HSE06 gives the (100) surface of Al5P3Sb2 (Imm2, no. 44) (film thickness 6.1 Å) an electron affinity χ of 4.92 eV.
MS0 predicts that a (100) film of AgAlO2 (about 11 Å thick, with Au for the outermost Ag) has an electron affinity χ of 4.14 eV.
r2SCAN predicts that the (110) surface of RbKBrI (P4/mmm) (6.9 Å film) has an electron affinity χ of 1.23 eV.
HSEsol gives a thin film exposing the (100) face of CsBi2F7 (ca. 7 Å thick, in the ordered crystal's own setting, outermost F sites occupied by Br) an electron affinity χ of 3.55 eV.
r2SCAN predicts that the (010) surface of Fr4RbBr5 (Immm) (7.3 Å film) has an electron affinity χ of 1.15 eV.
PBEsol gives the (010) surface of K2Li2HfSe4 (C2/m, no. 12) (film thickness 8.0 Å) an electron affinity χ of 2.67 eV.
HSE06 predicts that the (010) surface of Cd3S2Se (Fdd2) (6.3 Å film) has an electron affinity χ of 3.78 eV.
EV93 gives a 2D slab of BaSbSe2F (P2_1/c, no. 14) (2-layer-thick film) an electron affinity χ of 3.74 eV.